Calculations on Ga6As3P2Sb (Cm) with r2SCAN meta-GGA yield a ΔE_mix vs. Cm Ga6P5Sb and Cm Ga6As5Sb of 16.80 meV atom⁻¹.